Computed values

[GFN1-xTB (tight binding)] ZB gallium(III) arsenide, uniaxially strained by -3% along [111]: lowest ω_opt(Γ) (< 0 if imaginary) = 214.6 cm⁻¹
[MACE-MPA-0 (machine-learned potential)] AgAlSeS (space group I212121): lowest ω_opt(Γ) (< 0 if imaginary) = 26.43 cm⁻¹
[LDA] SiSn (space group Pmma), -3% uniaxial strain along [010] (remark: doubtful: the k-mesh, or the interpolation on it, may be too coarse): lowest ω_opt(Γ) (< 0 if imaginary) = -45.69 cm⁻¹
[PET-OMat-S (machine-learned potential)] Sc2O3 (scandia) (space group #167): lowest ω_opt(Γ) (< 0 if imaginary) = 190.0 cm⁻¹
[SevenNet-l3i5 (machine-learned potential)] TaWC2 (space group P4/mmm), +1.2% biaxial strain in the (001) plane: lowest ω_opt(Γ) (< 0 if imaginary) = -95.83 cm⁻¹
[MACE-MPA-0 (machine-learned potential)] GaTlPAs (space group #25): lowest ω_opt(Γ) (< 0 if imaginary) = 47.68 cm⁻¹
[PET-OMat-S (machine-learned potential)] A15 V3As (space group Pm-3n), +1.5% biaxial strain in the (110) plane, other dimensions held: lowest ω_opt(Γ) (< 0 if imaginary) = 138.7 cm⁻¹
[MACE-MPA-0 (machine-learned potential)] NbScCa2O6 (space group #123): lowest ω_opt(Γ) (< 0 if imaginary) = -170.4 cm⁻¹